Computed values

1. half-Heusler ScRhTe: optB86b-vdW lowest Γ-point phonon frequency excluding acoustic modes (imaginary reported as negative) 170.8 1/cm
2. NaMg₂AlS₄ [I4̄2m, tetragonal], +1.2% biaxial strain in the (100) plane: GGA-PBEsol lowest Γ-point phonon frequency excluding acoustic modes (imaginary reported as negative) 106.5 1/cm, average high-frequency dielectric constant 4.119, n_avg (long-wavelength limit, mean over directions) 2.030
3. SrAs [Immm, orthorhombic]: vdW-DF3-opt2 lowest Γ-point phonon frequency excluding acoustic modes (imaginary reported as negative) 81.30 1/cm
4. FeTaF6 [Fm-3m], +1% uniaxial strain along [001]: CHGNet 0.3.0 (machine-learned potential) lowest Γ-point phonon frequency excluding acoustic modes (imaginary reported as negative) -59.94 1/cm
5. CdZn₂HgSeTe₃ [Cm, monoclinic], +2% biaxial strain in the (001) plane, other dimensions held: GGA-PBEsol lowest Γ-point phonon frequency excluding acoustic modes (imaginary reported as negative) 27.39 1/cm
6. MoIr₃ [P6₃/mmc, hexagonal], +1.5% biaxial strain in the (0001) plane: r²SCAN lowest Γ-point phonon frequency excluding acoustic modes (imaginary reported as negative) 93.44 1/cm
7. Li₆YLuP₄ [C2/m, monoclinic], on the lattice of Li6YLuAs4: PET-OMAD-S (machine-learned potential) lowest Γ-point phonon frequency excluding acoustic modes (imaginary reported as negative) 79.68 1/cm
8. Mg6AuZn [I4/mmm]: GGA-PBEsol lowest Γ-point phonon frequency excluding acoustic modes (imaginary reported as negative) 50.59 1/cm, phonon-limited in-plane resistivity ρab at room temperature 7.305 uOhm cm, phonon-limited electrical resistivity ρc at room temperature 7.573 uOhm cm, total EPC strength λ 0.396, electronic mean free path at room temperature 13.62 nm
9. NaLiCuPS4 [I-4], -0.8% biaxial strain in the (001) plane: r²SCAN lowest Γ-point phonon frequency excluding acoustic modes (imaginary reported as negative) 72.70 1/cm, average high-frequency dielectric constant 5.051, n_avg (long-wavelength limit, mean over directions) 2.247, extraordinary minus ordinary refractive index 0.029
10. NaO [P63/mmc], at 1.5 GPa: r²SCAN lowest Γ-point phonon frequency excluding acoustic modes (imaginary reported as negative) 114.8 1/cm, average high-frequency dielectric constant 2.476, n_avg (long-wavelength limit, mean over directions) 1.574, extraordinary minus ordinary refractive index 0.199
11. Mn2B2Si [Cmmm]: HSE06 lowest Γ-point phonon frequency excluding acoustic modes (imaginary reported as negative) 158.6 1/cm
12. ScNi4Ga [Cmmm]: BEEF-vdW lowest Γ-point phonon frequency excluding acoustic modes (imaginary reported as negative) 67.22 1/cm